Computed values

Task: estimate the r2SCAN molecular dynamics result for the recoil ejection of Cl from the surface of Si(111):H (1 H per top Si) + 5.2 HCl/nm² (1.15 nm² slab at 0 K, outermost Cl with 1 bond to substrate Si, launched at 6.204 eV along the outward normal, single run).
Answer: normal translational energy En of Cl at time 9.27 fs 5.25 eV, normal translational energy En of Cl at time 20.02 fs 3.80 eV, normal translational energy En of Cl at time 32.65 fs 2.58 eV, normal translational energy En of Cl at time 45.85 fs 1.75 eV, normal translational energy En of Cl at time 63.45 fs 1.24 eV and normal translational energy En of Cl at time 83.25 fs 0.99 eV